DFT results

When Ba4SnP [C2/c] is calculated with r2SCAN, the nearest neighbours (Ba–P) is 3.17 Å and the nearest neighbours (Ba–Sn) is 3.52 Å.